RbTcF$_{6}$ [No. 225]
functional: AM05
volume: 26.0 Å³/atom

Sr$_{2}$PdGe [No. 38]
functional: r²SCAN+SOC
volume: 29.0 Å³/atom